Computed values

r²SCAN and HSE06 predicts that SrPuO4 [C2/m] has a highest polar LO phonon frequency of 742 cm^-1.

DFT-r2SCAN gives SrZn2F6 [P-31m] (remark: without LO-TO splitting) a highest optical phonon frequency at Γ of 450 cm^-1.

r²SCAN+SOC gives LaY3S6 [P2_1/m] an intrinsic Seebeck coefficient along the direction of highest electrical conductivity at 900 K of -460 uV/K, a S (undoped, second-best conducting axis, 900 K) of 360 uV/K and a thermopower S at 900 K (undoped, direction of third-highest electrical conductivity) of -104 uV/K.

r²SCAN+rVV10 gives GaS [R-3m] (at 300 K) a median velocity of phonons carrying heat along the best-conducting direction of 2.1 km/s and a median phonon lifetime (heat-carrying modes, κ_max direction) of 33 ps.

DFT-r2SCAN predicts that Y3AlO6 [R-3] has a mass-specific isochoric heat capacity at 298 K of 0.495 J/(g K).

DFT-r2SCAN predicts that La4O4Se2S [Amm2] (calculated at 300 K) has a κL,a of 4.0 W/(m·K), a κL,b of 5.6 W/(m·K) and a lattice part of the thermal conductivity along c of 2.2 W/(m·K).

HSE06+SOC gives Sr6Se5 [C2/m] an intrinsic Seebeck coefficient along the direction of highest electrical conductivity at 600 K of -422 uV/K, an intrinsic Seebeck coefficient along the direction of highest electrical conductivity at 900 K of -324 uV/K, a S (undoped, second-best conducting axis, 600 K) of -550 uV/K, a S (undoped, second-best conducting axis, 900 K) of -403 uV/K, a thermopower S at 600 K (undoped, direction of third-highest electrical conductivity) of -529 uV/K and a thermopower S at 900 K (undoped, direction of third-highest electrical conductivity) of -370 uV/K.

r²SCAN+SOC gives valence-band holes in TlH5P2O8 [C2/c] (remark: The holes are so heavy that they may hop rather than move in bands, which the calculation assumes) a thermopower at 300 K for a doping level of 1e+18 cm⁻³ of 694 uV/K, a thermopower at 300 K for a doping level of 1e+19 cm⁻³ of 496 uV/K, a thermopower at 300 K for a doping level of 1e+20 cm⁻³ of 302 uV/K and a thermopower at 300 K for a doping level of 1e+21 cm⁻³ of 137 uV/K.